Simulation summary

formula & space group & system & theory & remark & result \\
\hline
monoclinic ordered Hf₀.₅Zr₀.₅O₂ & P2₁ & H_O, an ordered alloy, on the 2a site with 2 Zr + 1 Hf + 1 O neighbours at a mean 2.21 Å & DFT-r2SCAN & - & distance from the H atom to its nearest neighbour, Zr (charge 0) 2.08 Å; displacement of the H atom from the lattice site (charge 0) 0.20 Å; distance from the H atom to its nearest neighbour, Zr (charge -1) 2.03 Å; displacement of the H atom from the lattice site (charge -1) 0.46 Å \\
orthorhombic ZrO₂ & Pca2₁ & H_O, on the 4a site with 3 Zr + 1 O neighbours at a mean 2.23 Å & DFT-r2SCAN & this charge state isn't settled & distance from the H atom to its nearest neighbour, Zr (charge -2) 2.01 Å; displacement of the H atom from the lattice site (charge -2) 0.45 Å; distance from the H atom to its nearest neighbour, Zr (charge -3) 1.99 Å; displacement of the H atom from the lattice site (charge -3) 0.45 Å \\